Calculated properties

| formula | space group | functional | result |
|---|---|---|---|
| TiPdBi | I4/mmm | r2SCAN | ε_2 at 3 eV excluding the intraband (Drude) term 14; ε_2 at 5 eV excluding the intraband (Drude) term 10 |
| MnZrO3 | R3c | r2SCAN+U | electron band mass 3.70 m0 |
| Rb2Na2ThS4 | C2/m | r2SCAN+rVV10 shifted to the HSE06 gap | refractive index n for 589 nm light polarised at 8° to the c axis 2.06; refractive index at 589 nm for light polarized almost perpendicular to the bc plane 2.14; refractive index along the b axis at 589 nm 2.16 |
| Cs3ReCl8 | P63mc | r2SCAN+rVV10 | opposite-spin valence band edge below the VBM 0.33 eV; opposite-spin conduction band edge above the CBM 1.05 eV |
| VCr14Fe | Cmmm | r2SCAN | magnetic moment on the vanadium atom 1.73 μB; magnetic moment on the iron atom 3.03 μB |
| PbGdAgSe3 | P21/m | r2SCAN+rVV10 | occupation n_4f per Gd atom 7.1; normalized first moment of the occupied Gd 4f projected density of states about the VBM -4.68 eV; occupation n_4p per Se atom 4.7; normalized first moment of the occupied Se 4p projected density of states about the VBM -2.07 eV |
| Ra2LaCu2CoO7 | Pmmm | r2SCAN+U | V_zz(Ra) -19.0 ×10²¹ V/m²; EFG asymmetry parameter η at the Ra site 0.38; V_zz(La) -10.4 ×10²¹ V/m²; EFG asymmetry parameter η at the La site 0.17; absolute value of the nuclear quadrupole coupling constant of lanthanum 51.7 MHz; maximum lanthanum nuclear quadrupole resonance (NQR) frequency 11.0 MHz |
| ordered YPd2Ga0.5Al1.5 | P-4m2 | r2SCAN | occupation n_4p per Ga atom 2.3; occupied Ga 4p band centre relative to E_F -3.03 eV; occupation n_3p per Al atom 2.2; occupied Al 3p band centre relative to E_F -2.86 eV |
| Y2Cu3In5 | Ibam | r2SCAN | occupation n_5p per In atom 2.4; occupied In 5p band centre relative to E_F -2.97 eV |
| Li2PmNpO6 | R-3 | r2SCAN shifted to the HSE06 gap | refractive index extrapolated to infinite wavelength 2.07; high-frequency dielectric constant ε_∞ 4.27; refractive index n (λ = 589 nm) 2.14; long-wavelength birefringence 0.010; birefringence at 589 nm 0.019; Abbe number 18 |
| YSn2Te4 | Cmcm | r2SCAN+rVV10 | DOS(E_F) (with SOC) 0.41 per eV per atom |
| TiTa3N4 | Pm-3m | r2SCAN | enthalpy of formation -1.24 eV/atom |
| RuAs4 | P-1 | r2SCAN | atomic volume 19.1 A^3/atom |
| Ti2MnGa | P4/mmm | r2SCAN | resistivity–mean free path product along the worst axis 32.9 ×10⁻¹⁶ Ω m² |
| MgCu9In2 | R-3m | r2SCAN | ε_2 at 3 eV excluding the intraband (Drude) term 8.5; ε_2 at 5 eV excluding the intraband (Drude) term 5.1 |
| Ce2MnO2Te2 | C2/m | r2SCAN | occupation n_2p per O atom 4.8; normalized first moment of the occupied O 2p projected density of states about the VBM -4.93 eV; occupation n_5s per Te atom 1.7; normalized first moment of the occupied Te 5s projected density of states about the VBM -11.32 eV; occupation n_5p per Te atom 4.7; normalized first moment of the occupied Te 5p projected density of states about the VBM -2.81 eV |
| CaMg2RuH8 | P-3m1 | r2SCAN | shortest Ru–H distance 1.68 Å; shortest Mg–H distance 1.88 Å; shortest Ca–H distance 2.51 Å |
| InGaSe3 | Cc | r2SCAN+rVV10 | G 18.3 GPa; Young's modulus 46.6 GPa; Poisson coefficient 0.27; ρ_calc 5.23 g/cm3; bulk modulus (K) 33.5 GPa; universal elastic anisotropy index 1.4 |
| Sc3ZrZn2 | P4/mmm | r2SCAN | optical reflectivity R at 450 nm 47 %; optical reflectivity R at 550 nm 49 %; optical reflectivity R at 633 nm 49 %; optical reflectivity R at 650 nm 49 % |
| V2WCr | F-43m | r2SCAN | g(E_F) 0.97 per eV per atom |
| CuCrF6 | R-3 | r2SCAN+U | magnetic moment on the copper atom -1.12 μB; magnetic moment on the chromium atom 2.18 μB; magnetic moment on the fluorine atom -0.09 μB |
| Tl6SeI4 (thallium selenoiodide) | P4/mnc | r2SCAN+rVV10 shifted to the HSE06 gap | refractive index extrapolated to infinite wavelength 2.69; high-frequency dielectric constant ε_∞ 7.23; refractive index n (λ = 589 nm) 3.06; long-wavelength birefringence 0.107; birefringence at 589 nm 0.296; direct absorption onset at α = 1 μm⁻¹ 2.00 eV |
| Ca3Ga2Al9 | Immm | r2SCAN | Drude plasma frequency 4.55 eV; Fermi-surface rms average of v_F 7.18 ×10⁵ m/s; product of resistivity and mean free path 18.5 ×10⁻¹⁶ Ω m²; minimum plasma energy ħω_p 3.79 eV; Drude plasma energy (maximum over directions) 5.14 eV; product of resistivity and electron mean free path along the most favourable axis 14.6 ×10⁻¹⁶ Ω m² |
| K2CN2 (potassium cyanamide) | C2/m | r2SCAN | energy offset between the first and second valence bands 0.07 eV |